Simulation summary

Formula & Space group & System & Method & Remark & Enthalpy of formation [eV per atom] & experiment \\
\hline
InBN2 & P-6m2 & - & rev-vdW-DF2 & - & 1.1 & - \\
Li$_2$CuBr$_3$ & P$\bar{3}$m1, no. 164 & - & DFT-PBEsol & - & -1.2 & - \\
Al$_2$InGaO$_6$ & P$\bar{6}$m2, no. 187 & - & SevenNet-0+D3(BJ) (machine-learned potential) & - & -2.1 & - \\
cubic antiperovskite MgCNi$_3$ & - & - & MACE-MPA-0 (machine-learned potential) & - & -0.2 & - \\
Cd2Ga3Al3 & P-4m2 & - & DFT-PBEsol & - & 0.1 & - \\
ordered W$_{0.5}$Mo$_{0.5}$S$_2$ & Pm, no. 6 & - & optB88-vdW & - & -1.1 & - \\
ordered Ta$_{0.5}$Nb$_{0.5}$Bi & Cm, no. 8 & - & WC & - & 0.5 & - \\
GaNO$_4$ & P3$_1$21, no. 152 & - & DFT (LDA) & - & -1.0 & - \\
GeSiCSn & Pmm2 & - & DFT-PBEsol & - & 0.4 & - \\
SrAg$_4$Bi$_2$ & R$\bar{3}$m, no. 166 & - & revPBE & - & -0.2 & - \\
VPtSi & F$\bar{4}$3m, no. 216 & - & MACE-MPA-0 (machine-learned potential) & - & -0.5 & - \\
CrSi & P6$_3$/mmc, no. 194 & - & SCAN & doubtful: it includes the strain energy of another functional's geometry & 0.4 & CrSi (P213): formation enthalpy = -13.1 kcal/mol (298 K) \\
Ga4O & P-43m & - & DFT-PBE & doubtful: it includes the strain energy of another functional's geometry & -0.3 & - \\
CoIr & P4/nmm, no. 129 & ordered P4/nmm structure with 17% unlike-atom pairs & PET-OMat-S (machine-learned potential) & - & 0.1 & - \\
Ta$_3$Hf$_2$C$_5$ & C2/m, no. 12 & - & DFT-PBE & - & -0.8 & - \\
ordered Mg$_{0.5}$Zn$_{0.5}$O & R3m, no. 160 & - & DFT-PBE & - & -2.0 & - \\
NaLiTa$_2$Se$_6$ & R3, no. 146 & - & DFT (LDA) & - & -0.7 & - \\
SnGe$_2$O$_6$ & C222, no. 21 & - & PBE+D3 & doubtful: it includes the strain energy of another functional's geometry & -1.4 & - \\
CaPbPI & Pmm2 & - & DFT-PBE & - & -0.7 & - \\
PbGe3 & P-4m2 & - & LAK & - & 0.2 & - \\
Ba$_2$PSbSe$_6$ & Fm$\bar{3}$m, no. 225 & - & revPBE+D3(BJ) & doubtful: it includes the strain energy of another functional's geometry & -0.8 & - \\
ordered RuGe$_{0.25}$Si$_{0.75}$ & R3, no. 146 & - & DFT-r2SCAN & - & -0.5 & - \\
BiSbSe$_2$ & P3m1, no. 156 & - & DFT-PBE & doubtful: it includes the strain energy of another functional's geometry & -0.3 & - \\
Te$_2$PbO$_6$ & P2$_1$/c, no. 14 & - & DFT-PBEsol & doubtful & -1.0 & - \\